- CaCu3 in R-3m, (11-20) surface, film 6.2 angstroms in thickness: r2SCAN (remark: doubtful) N(E) within ~0.2 eV of EF 0.370 states/eV per atom
- AuAg4In in Cmmm: r²SCAN+D3(BJ)+SOC N(E) within ~0.2 eV of EF 0.281 states/eV per atom
- Ag2Cu3 in P4/nmm: vdW-DF-cx N(E) within ~0.2 eV of EF 0.304 states/eV per atom
- InAu2SbBi2 in R3m, (11-20) surface, film 9.4 angstroms in thickness: mBEEF (remark: doubtful) N(E) within ~0.2 eV of EF 0.473 states/eV per atom
- Y3Cu4Si2 in C2/m: r²SCAN+SOC N(E) within ~0.2 eV of EF 0.382 states/eV per atom
- VPd5Cu4 in P4/mmm: EV93 N(E) within ~0.2 eV of EF 0.538 states/eV per atom, spin polarization near the Fermi level 26.44 %, max. atomic spin moment ms 1.411 μB
- Sr5Ca in P4/mmm, (101) surface, film 13.2 angstroms in thickness: HSE06 N(E) within ~0.2 eV of EF 0.975 states/eV per atom
- YPdGa2 in Cmcm, (010) surface, film 10.0 angstroms in thickness: r²SCAN+D3(BJ) N(E) within ~0.2 eV of EF 0.457 states/eV per atom
- La2O in P4/mmm, (110) surface, film 5.1 angstroms in thickness: HSE06 N(E) within ~0.2 eV of EF 0.603 states/eV per atom
- MnAgZn in P4/nmm, (110) surface, film 5.9 angstroms in thickness: r2SCAN N(E) within ~0.2 eV of EF 0.516 states/eV per atom
- Zr4Ag3 in I4/mmm, (100) surface, film 8.4 angstroms in thickness: r²SCAN+SOC N(E) within ~0.2 eV of EF 0.995 states/eV per atom
- NbMnRuIr in F-43m: LDA N(E) within ~0.2 eV of EF 0.488 states/eV per atom, avg. Fermi velocity vF 3.968 10⁵ m/s, spin polarization near the Fermi level 30.33 %, max. atomic spin moment ms 3.466 μB
- AgBrCl in P2_1/m, 2D sheet, 1L: rVV10 N(E) within ~0.2 eV of EF 1.091 states/eV per atom
- Ga2Al3O8 in C2/m, (100) surface, film 4.5 angstroms in thickness: PBEsol N(E) within ~0.2 eV of EF 0.727 states/eV per atom
- BaNiSnGe2 in I4mm, (100) surface, 6.9 Å film: r2SCAN N(E) within ~0.2 eV of EF 0.581 states/eV per atom
- MgLa2 in Cmcm, (001) surface, film 14.3 angstroms in thickness: PBEsol (remark: doubtful: the cells may differ in a second way, such as a distortion that only some of them made, so their differences needn't come from the stated change) N(E) within ~0.2 eV of EF 1.188 states/eV per atom